Cs5ClF4 (C2/m, #12) / r2SCAN+rVV10 / formation energy: -2.77 eV/atom
Ga3In2Y3O12 garnet / DFT (r2SCAN) / formation energy: -2.74 eV/atom
CoCsSbCl6 (P312, #149) / r2SCAN+U+rVV10 / formation energy: -1.28 eV/atom
Nb5Ti2 (I4/mmm, #139) / DFT (r2SCAN) / formation energy: 0.03 eV/atom
Ga2Eu3P4 (C2/c, #15) / DFT (r2SCAN) / formation energy: -1.06 eV/atom
YTlNaCl5 (C2/c, #15) / r2SCAN+rVV10 / formation energy: -2.15 eV/atom
vanadyl molybdate (P1, #1) / r2SCAN+U+rVV10 / formation energy: -2.12 eV/atom
C9H14N2O2S2 (P-1, #2) / r2SCAN+rVV10 / formation energy: -0.20 eV/atom